an extra O atom in amorphous Ti42Si8N50 (in one cell, at the most stable site, with nearby atoms Si 1.64, Ti 2.10, Ti 2.21 Å away) was studied in r²SCAN (remark: a most stable site has a host atom moved to another place, and a lower one may have been missed; a learned potential made the glass), where its ν_min of the three O modes (host fixed) equals 329 cm-1, its O local vibrational mode (LVM) frequency (middle of three, fixed host) equals 359 cm-1 and its highest of the three normal-mode frequencies of oxygen in a rigid host equals 733 cm-1. the transition state for O diffusion into Si-terminated IrSi(011) (axes b < a < c, the most weakly bound atom of an adsorbed layer of 5.1 O atoms/nm² (4 per cell), with the others left on the surface, between its most stable site up to 2.15 Å deep and that 2.15 to 4.3 Å deep) was studied in rev-vdW-DF2 (remark: the layer reconstructs the surface, and other reconstructions may be lower; a whole plane shifted sideways, so it may depend on the slab's size; the saddle leads to a state with a displaced host atom; the saddle leads to a state with another adatom moved), where its O local-mode frequency, lower of two normal to the migration path, host frozen equals 426 cm-1 and its O vibrational frequency (higher of two transverse modes, frozen lattice) equals 509 cm-1. an excess oxygen atom in a-Ta50Si20N30 (2.09, 2.11, 2.15 and 2.20 Å from four nearby tantalum atoms, at one cell's lowest-energy site) was studied in r²SCAN (remark: a most stable site has a host atom moved to another place, and a lower one may have been missed; a learned potential made the glass), where its ν_min of the three O modes (host fixed) equals 390 cm-1, its O local vibrational mode (LVM) frequency (middle of three, fixed host) equals 417 cm-1 and its highest of the three normal-mode frequencies of oxygen in a rigid host equals 541 cm-1. an excess oxygen atom in a-Ti35Al15N50 (in one cell, at the highest saddle of the easiest endless path, with nearby atoms Al 1.75, Al 1.81, Al 1.93, Al 2.18 Å away) was studied in r²SCAN (remark: a learned potential made the glass; no mode is imaginary here, as the unstable one also moves the host), where its ν_min of the three O modes (host fixed) equals 338 cm-1, its O local vibrational mode (LVM) frequency (middle of three, fixed host) equals 415 cm-1 and its highest of the three normal-mode frequencies of oxygen in a rigid host equals 807 cm-1. the activated complex for oxygen diffusion into the (110) face of tungsten (most weakly bound O adatom at a coverage of 10.5 atoms/nm² (6 per cell), the rest remaining adsorbed, between its most stable surface site and its most stable subsurface site within 2.15 Å of the surface) was studied in rev-vdW-DF2 (remark: rough, as the saddle is mainly a motion of other atoms; the saddle leads to a state with another adatom moved), where its O local-mode frequency, lower of two normal to the migration path, host frozen equals 657 cm-1 and its O vibrational frequency (higher of two transverse modes, frozen lattice) equals 728 cm-1.